Simulation summary

When gas-phase Ag–Br bond cleavage in AgBr⁻ yielding Ag⁻ + Br is calculated with ωB97M-V//ωB97X-D3(BJ) (remark: not checked against measurements; includes a large, rough spin-orbit shift), the energy change on dissociation at 0 K is 3.22 eV.
When the Rh(CO)3 + Br⁺ dissociation channel of isolated RhBr(CO)3⁺ is calculated with ωB97M-V//ωB97X-D3(BJ) (remark: not checked against measurements), the energy change on dissociation at 0 K is 6.03 eV.
We ran ωB97M-V//ωB97X-D3(BJ) on the gas-phase reaction In(CF3)2⁻ → In(CF3) + CF3⁻ (remark: not checked against measurements) and found that its energy change on dissociation at 0 K is 2.04 eV.
When WCl(NH2)⁻ formation by gas-phase elimination of atomic Cl from WCl2(NH2)⁻ is calculated with ωB97M-V//ωB97X-D3(BJ) (remark: not checked against measurements; a ground state's spin is unsure), the energy change on dissociation at 0 K is 4.29 eV.
When the gas-phase dissociation Te(NH2)(NEtMe)⁺ → Te(NEtMe)⁺ + NH2 is calculated with ωB97M-V//ωB97X-D3(BJ) (remark: not checked against measurements; a ground state's spin is unsure; spin-contaminated; the ion is at best metastable), the energy change on dissociation at 0 K is 2.48 eV.
We ran ωB97M-V//ωB97X-D3(BJ) on the gas-phase dissociation C4F10⁻ (much stretched) → CF3CFCF2CF3⁻ + F (parent molecule: decafluorobutane) (remark: not checked against measurements) and found that its energy change on dissociation at 0 K is 2.26 eV.
When the gas-phase dissociation Sn(vinyl)4⁻ → Sn(vinyl)3 + C2H3⁻ is calculated with ωB97M-V//ωB97X-D3(BJ) (remark: not checked against measurements; the ion is at best metastable), the energy change on dissociation at 0 K is 2.18 eV.
When the gas-phase dissociation CH2NHMe⁺ → CH3NHCH⁺ + H (parent molecule: methylaminomethyl radical) is calculated with ωB97M-V//ωB97X-D3(BJ) (remark: not checked against measurements), the energy change on dissociation at 0 K is 5.02 eV.
We ran ωB97M-V//ωB97X-D3(BJ) on the gas-phase dissociation Mo(NMe2)⁻ → Mo⁻ + NMe2 (remark: not checked against measurements) and found that its energy change on dissociation at 0 K is 2.22 eV.
We ran ωB97M-V//ωB97X-D3(BJ) on the gas-phase dissociation Hf(NMe2)2(NEtMe)⁺ → Hf(NMe2)(NEtMe)⁺ (rearranged) + NMe2 (remark: not checked against measurements) and found that its energy change on dissociation at 0 K is 4.11 eV.
When the gas-phase dissociation InEt⁻ → In⁻ + C2H5 is calculated with ωB97M-V//ωB97X-D3(BJ) (remark: not checked against measurements; an atom's spin-orbit lowering may be too small; more diffuse functions might bind the anion more), the energy change on dissociation at 0 K is 1.85 eV.
We ran ωB97M-V//ωB97X-D3(BJ) on the fragmentation of gaseous SiHFBrI⁺ to SiHFBr⁺ and a neutral I atom (remark: not checked against measurements) and found that its energy change on dissociation at 0 K is 1.14 eV.